Calculated properties

Q: What does LAK + defect scattering theory give for O at a vacancy of Ni near Ni on Al's site in NiAl (Pm-3m) (remark: not checked against measurements)?
A: The specific residual resistivity (dilute limit) is 16.3 μΩ cm per at.%.

Task: estimate the HSE06 ΔSCF on r2SCAN geometries result for an O atom (of a hydroxyl; neighbours Zn at 2.01 Å (which has 4 O), Zn at 2.10 Å (5 O), Zn at 2.11 Å (4 O); H at 0.974 Å; 0.97 Å from the defect) at interstitial H (charge -1; as a hydroxyl; nearest metals Zn at 2.4 Å, Zn at 2.4 Å, Zn at 2.6 Å, Zn at 2.8 Å and In at 2.9 Å) in amorphous In-Zn oxide (In:Zn = 1:5) (remark: a learned potential made the glass; it may ionize in a larger cell; metals trap two of the electrons, and in HSE06 such forms are almost never as stable as charge +1; without the cell's charged background, about 0.2 eV higher per unit of positive charge).
Answer: ΔEB(O 1s) with respect to the pristine-film O average 1.78 eV